DFT results

DD-RSH-CAM run on CuAu-ordered GaAlAs2, chlorine interstitial (Cl_i), ordered phase of the alloy finished: nearest-neighbour distance dNN of Cl (neighbour: Al), charge +1 = 2.20 Å, nearest-neighbour distance dNN of Cl (neighbour: Al), charge -1 = 2.30 Å
DFT-r2SCAN run on monoclinic ScAl7N8 in Cm, No. 8, chlorine interstitial (Cl_i), ordered phase of the alloy finished: nearest-neighbour distance dNN of Cl (neighbour: Al), charge +4 = 2.29 Å, nearest-neighbour distance dNN of Cl (neighbour: N), charge +1 = 1.72 Å, nearest-neighbour distance dNN of Cl (neighbour: N), charge 0 = 2.07 Å, nearest-neighbour distance dNN of Cl (neighbour: Al), charge -1 = 2.10 Å
DFT-r2SCAN run on cubic aluminum arsenide, chlorine interstitial (Cl_i) finished: nearest-neighbour distance dNN of Cl (neighbour: Al), charge +1 = 2.17 Å
r²SCAN+rVV10 run on In3AlAs4 in P-43m, interstitial Cl, an ordered alloy finished: nearest-neighbour distance dNN of Cl (neighbour: Al), charge +1 = 2.25 Å, nearest-neighbour distance dNN of Cl (neighbour: Al), charge -1 = 2.31 Å
DD-RSH-CAM run on rhombohedral perovskite lanthanum aluminum oxide, chlorine-for-oxygen substitution (ClO) finished: nearest-neighbour distance dNN of Cl (neighbour: Al), charge +1 = 2.22 Å, displacement of Cl from the lattice site in charge state +1 = 0.12 Å
DFT-r2SCAN run on MgAl2O4 spinel in Fd-3m, interstitial Cl (remark: the guest may have taken a host atom's site) finished: nearest-neighbour distance dNN of Cl (neighbour: Al), charge 0 = 2.29 Å, nearest-neighbour distance dNN of Cl (neighbour: Al), charge -1 = 2.30 Å
DFT-r2SCAN run on monoclinic Al7BN8 in Cm, No. 8, chlorine interstitial (Cl_i), ordered phase of the alloy (remark: the guest may have taken a host atom's site; this charge state isn't settled) finished: nearest-neighbour distance dNN of Cl (neighbour: Al), charge +3 = 2.18 Å
DD-RSH-CAM run on YAG (Y3Al5O12) in Ia-3d, interstitial Cl (remark: the guest may have taken a host atom's site) finished: nearest-neighbour distance dNN of Cl (neighbour: Al), charge +2 = 2.30 Å, nearest-neighbour distance dNN of Cl (neighbour: Al), charge -1 = 2.22 Å